crystal; space group; method; mean atomic volume [Å³/atom]
YMg5Pd2; Immm; r2SCAN meta-GGA; 21
Sr2Pb2Cu2RuO8Cl; P4/mmm; r2SCAN+U; 14
Am2Ge2O7; Fd-3m; r2SCAN meta-GGA; 12
KSrTbWO6; F-43m; r2SCAN meta-GGA; 14
RbNiPaSe3; Cmcm; r2SCAN+rVV10; 26
Zr2Ru3Sb2; R3m; r2SCAN meta-GGA; 18
Sr2Rh4PdSn3; P-4m2; r2SCAN meta-GGA; 21
Li4Al3Ge3O12I; P-43n; r2SCAN meta-GGA; 14
Ti2Ni3In2; R-3m; r2SCAN meta-GGA; 16
Rb2TcBr4Cl2; I4/mmm; r2SCAN+rVV10; 30
Mg3RhIr2In3; P-62m; r2SCAN meta-GGA; 18
NiAl4; C2/c; r2SCAN meta-GGA; 15
SrPdCuZn; R3m; r2SCAN meta-GGA; 21
Na2BaS2; P-3m1; r2SCAN+rVV10; 27
ordered KTe0.5Se1.5; P21/c; r2SCAN+rVV10; 34
Sc6P2Te3Se; C2/m; r2SCAN meta-GGA; 22